First-principles data

[PBEsol, with HSE06's band energies] MgZnTeSe (R3m, #160), carriers: electrons: acoustic phonons' share of the electrons' resistance, to the nearest 5% = 0.00 %, electrons' density-of-states mass on HSE06's bands = 0.16 mₑ
[PBEsol, with HSE06's band energies] Ga₂S₃ (Imm2, #44): acoustic phonons' share of the electrons' resistance, to the nearest 5% = 10 %, momentum relaxation time of electrons = 31 fs, electron mobility from full matrix elements, along the best axis = 210 cm²/(V s), size of the Seebeck coefficient with 10¹⁸ electrons per cm³, by that model = 290 μV/K, electrons' density-of-states mass on HSE06's bands = 0.27 mₑ, weighted electron mobility, the mobility times the density-of-states mass to the power 3/2 = 27 cm²/(V s)
[PBEsol, with HSE06's band energies] BaZrN2 (P4/nmm): acoustic phonons' share of the electrons' resistance, to the nearest 5% = 10 %, momentum relaxation time of electrons = 16 fs, electron mobility from full matrix elements, along the best axis = 140 cm²/(V s), size of the Seebeck coefficient with 10¹⁸ electrons per cm³, by that model = 420 μV/K, electrons' density-of-states mass on HSE06's bands = 0.94 mₑ, acoustic phonons' share of the holes' resistance, to the nearest 5% = 5 %
[PBEsol, with HSE06's band energies] NaSrP (P6̄2m, #189): acoustic phonons' share of the electrons' resistance, to the nearest 5% = 0.00 %, momentum relaxation time of electrons = 28 fs, electron mobility from full matrix elements, along the best axis = 260 cm²/(V s), size of the Seebeck coefficient with 10¹⁸ electrons per cm³, by that model = 260 μV/K, electrons' density-of-states mass on HSE06's bands = 0.22 mₑ, electron mobility in the basal plane, where the crystal is tetragonal, trigonal or hexagonal = 180 cm²/(V s)
[PBEsol, with HSE06's band energies] O3-NaScO₂ (R3̄m, #166): acoustic phonons' share of the electrons' resistance, to the nearest 5% = 0.00 %, momentum relaxation time of electrons = 20 fs, electron mobility from full matrix elements, along the best axis = 38 cm²/(V s), size of the Seebeck coefficient with 10¹⁸ electrons per cm³, by that model = 560 μV/K, electrons' density-of-states mass on HSE06's bands = 2.48 mₑ, electron mobility in the basal plane, where the crystal is tetragonal, trigonal or hexagonal = 38 cm²/(V s)
[PBEsol, with HSE06's band energies] LiScO₂ (R3̄m, #166), carriers: electrons: acoustic phonons' share of the electrons' resistance, to the nearest 5% = 5 %, electrons' density-of-states mass on HSE06's bands = 2.23 mₑ, valley factor of the electrons = 3.4
[PBEsol, with HSE06's band energies] wurtzite BeO: acoustic phonons' share of the electrons' resistance, to the nearest 5% = 45 %, momentum relaxation time of electrons = 150 fs, electron mobility from full matrix elements, along the best axis = 460 cm²/(V s), size of the Seebeck coefficient with 10¹⁸ electrons per cm³, by that model = 390 μV/K, electrons' density-of-states mass on HSE06's bands = 0.58 mₑ, electron mobility in the basal plane, where the crystal is tetragonal, trigonal or hexagonal = 460 cm²/(V s)
[PBEsol, with HSE06's band energies] Sr₂GeSe₂S₂ (Ama2, #40): acoustic phonons' share of the electrons' resistance, to the nearest 5% = 5 %, momentum relaxation time of electrons = 12 fs, electron mobility from full matrix elements, along the best axis = 42 cm²/(V s), size of the Seebeck coefficient with 10¹⁸ electrons per cm³, by that model = 390 μV/K, electrons' density-of-states mass on HSE06's bands = 0.52 mₑ, momentum relaxation time of holes = 7 fs
[PBEsol, with HSE06's band energies] Cs₂Ag₂HfS₄ (C222, #21): acoustic phonons' share of the electrons' resistance, to the nearest 5% = 0.00 %, momentum relaxation time of electrons = 10 fs, electron mobility from full matrix elements, along the best axis = 39 cm²/(V s), size of the Seebeck coefficient with 10¹⁸ electrons per cm³, by that model = 450 μV/K, electrons' density-of-states mass on HSE06's bands = 0.70 mₑ, acoustic phonons' share of the holes' resistance, to the nearest 5% = 0.00 %
[PBEsol, with HSE06's band energies] BaHfN₂ (P4/nmm, #129): acoustic phonons' share of the electrons' resistance, to the nearest 5% = 5 %, momentum relaxation time of electrons = 14 fs, electron mobility from full matrix elements, along the best axis = 120 cm²/(V s), size of the Seebeck coefficient with 10¹⁸ electrons per cm³, by that model = 420 μV/K, electrons' density-of-states mass on HSE06's bands = 0.93 mₑ, electron mobility in the basal plane, where the crystal is tetragonal, trigonal or hexagonal = 120 cm²/(V s)
[PBEsol, with HSE06's band energies] Bi2OS2 (P4/nmm): acoustic phonons' share of the electrons' resistance, to the nearest 5% = 5 %, momentum relaxation time of electrons = 28 fs, electron mobility from full matrix elements, along the best axis = 450 cm²/(V s), size of the Seebeck coefficient with 10¹⁸ electrons per cm³, by that model = 430 μV/K, electrons' density-of-states mass on HSE06's bands = 1.10 mₑ, electron mobility in the basal plane = 450 cm²/(V s)
[PBEsol, with HSE06's band energies] NaAgCl₄ (P2₁/c, #14): acoustic phonons' share of the electrons' resistance, to the nearest 5% = 5 %, momentum relaxation time of electrons = 8 fs, electron mobility from full matrix elements, along the best axis = 15 cm²/(V s), size of the Seebeck coefficient with 10¹⁸ electrons per cm³, by that model = 530 μV/K, electrons' density-of-states mass on HSE06's bands = 1.57 mₑ, weighted electron mobility, the mobility times the density-of-states mass to the power 3/2 = 21 cm²/(V s)